Compound & Case & Method & Greatest force pulling the fragment of 1 Ru and 1 Cl back [eV/Å] & Rise of the fragment of 1 Ru and 1 Cl at the greatest force [Å] & Angle of its flight from the normal (as the fragment of 1 Ru and 1 Cl comes clear) [degrees] & Kinetic energy of its lateral motion (as the fragment of 1 Ru and 1 Cl comes clear) [eV] & Kinetic energy of its rotation and vibration (as the fragment of 1 Ru and 1 Cl comes clear) [eV] & Kinetic energy of the slab (as the fragment of 1 Ru and 1 Cl comes clear) [eV] \\
\hline
clean Ru(0001) surface after addition of 4.0 Cl/nm² & recoil ejection of RuCl from the surface, kick along the outward normal to the group fragment of 1 Ru and 1 Cl as a whole with ligands that it shared with its neighbours, which has 9 Ru-Ru and 2 Cl-Ru bonds to the surface and whose Ru lies 1.95 Å below the highest atom, 0.76 nm² cell at 0 K, one trajectory after a recoil of 9.425 eV & r2SCAN molecular dynamics & 3.41 & 0.54 & 4 & 0.00 & 0.37 & 0.25 \\